Simulation summary

r²SCAN run on Sr2BiI in #74 finished: energy of formation = -1.50 eV/atom